Computed values

Q: What does r²SCAN give for CsAlSe2 (Ama2) (remark: doubtful)?
A: The directionally averaged hole effective mass (harmonic mean) is 2.297 m₀.

Q: What does GGA-PBEsol give for ZnZrO3 (R-3) (remark: doubtful)?
A: The directionally averaged hole effective mass (harmonic mean) is 1.691 m₀.

Q: What does LDA (VWN) give for ScPdP (F-43m)?
A: The directionally averaged hole effective mass (harmonic mean) is 0.239 m₀.

Q: What does DFT-LDA give for Tl2LiYI6 (Fm-3m) (remark: doubtful)?
A: The directionally averaged hole effective mass (harmonic mean) is 0.804 m₀.

Task: estimate the rMGGAC result for SnSi5 (I-4m2).
Answer: directionally averaged hole effective mass (harmonic mean) 0.247 m₀

Task: estimate the WC result for ZnTl2SiP4 (I-42m).
Answer: directionally averaged hole effective mass (harmonic mean) 0.100 m₀, Hill shear modulus 34.04 GPa, Young's modulus (Voigt–Reuss–Hill average) 87.24 GPa, second-order elastic constant C11 96.86 GPa and second-order elastic constant C12 49.51 GPa

Q: What does r²SCAN give for Cu2ZnSiSe2Te2 (C2)?
A: The directionally averaged hole effective mass (harmonic mean) is 0.268 m₀.

Q: What does GGA-PBEsol give for PtZnSi4N4 (P42/mcm)?
A: The directionally averaged hole effective mass (harmonic mean) is 1.815 m₀.

Q: What does GGA-PBEsol give for Sr2Hf3O8 (C2/m)?
A: The directionally averaged hole effective mass (harmonic mean) is 2.548 m₀, the Hill shear modulus is 50.15 GPa, the Young's modulus (Voigt–Reuss–Hill average) is 131.7 GPa, the ω_max(Γ) of the simulation cell is 649.2 1/cm, the Poisson's ratio from the Hill-averaged bulk and shear moduli is 0.313 and the longitudinal wave speed c_L in a polycrystal is 5.065 km/s.

Task: estimate the r²SCAN result for CsSrSb (P4/nmm).
Answer: directionally averaged hole effective mass (harmonic mean) 1.089 m₀

Task: estimate the r²SCAN result for Ba2MgO2I2 (I4/mmm).
Answer: directionally averaged hole effective mass (harmonic mean) 0.835 m₀

Task: estimate the r²SCAN result for Ba2InBiO6 (R-3).
Answer: directionally averaged hole effective mass (harmonic mean) 1.808 m₀

Q: What does r2SCAN+SOC give for Zn2GeSeS3 (Cm) (remark: doubtful)?
A: The directionally averaged hole effective mass (harmonic mean) is 0.595 m₀.

Q: What does vdW-DF give for Rb3VO4 (P-43m) (remark: doubtful)?
A: The directionally averaged hole effective mass (harmonic mean) is 2.710 m₀.

Task: estimate the SOGGA result for CsNa2Sb (Fm-3m).
Answer: directionally averaged hole effective mass (harmonic mean) 0.198 m₀, Hill shear modulus 11.08 GPa, Young's modulus (Voigt–Reuss–Hill average) 27.97 GPa, second-order elastic constant C11 39.78 GPa and second-order elastic constant C12 9.54 GPa

Q: What does WC give for LiIrS2 (P-3m1)?
A: The directionally averaged hole effective mass (harmonic mean) is 0.752 m₀.